Calculations on the reaction Ru(PhEt)(Et-chd) → Ru(PhEt)* + Et-chd (with further changes of bonds; Ru(PhEt)(Et-chd) = (1-ethyl-1,4-cyclohexadiene)(ethylbenzene)ruthenium) on non-crystalline SiO<sub>2</sub> with 4.1 surface OH groups per square nanometer (1.45 nm² cell) with rev-vdW-DF2//r2SCAN+rVV10 (remark: r2SCAN+rVV10 missed its lab check on barriers; a higher saddle may lie on the way; a lower path may exist; one patch of a glass that a learned potential made; other bonds change too; the adsorbed and transition states count from slightly different forms of the surface; the products lie above the transition state; the slab has a lower form) yield an activation barrier (from the adsorbed state) of 1.54 eV.

With r2SCAN+rVV10, we obtain for the reaction SiH2(g) → SiH2* (addition to dangling bonds; the Si atom bridges the two sites) at the two atoms of one dimer (bare Si and bare Si) on otherwise Cl-covered Si(001)-2×1 (2.36 nm² cell) (remark: this method missed its lab check on barriers; no saddle was found) an activation barrier (from the start of the path) of 0.00 eV.